## T-phase (P42/nmc) Hf<sub>0.5</sub>Zr<sub>0.5</sub>O<sub>2</sub> (110) film with 6 layers of metal ions and vacuum on both sides, indexing cell 3.6 × 3.6 × 5.2 Å, alternate-plane Hf/Zr order, adsorbate per face: 2 O as peroxide per 26 Å²
HSE06 on r2SCAN+rVV10 geometries results
remark: not checked against measurements
parent bulk phase energy with the monoclinic (P21/c) bulk set to zero: 124.8 meV per cation

## freestanding (101)-oriented HfO<sub>2</sub> thin film 6 cation layers thick, cut from the ferroelectric orthorhombic Pca2_1 phase, polar axis [001], no adsorbates
one-shot HSE06 on r2SCAN+rVV10 orbitals and geometries results
remark: not checked against measurements
parent bulk phase energy with the monoclinic (P21/c) bulk set to zero: 71.9 meV per cation

## a free-standing (110) film of 6 cation layers cut from tetragonal (P42/nmc) ZrO2, indexed on a 3.6 × 3.6 × 5.2 Å cell, with 1 × (O added as a peroxide) on each face per 26 Å² cell
LDA on r2SCAN+rVV10 geometries results
remark: not checked against measurements
parent bulk phase energy with the monoclinic (P21/c) bulk set to zero: 54.7 meV per cation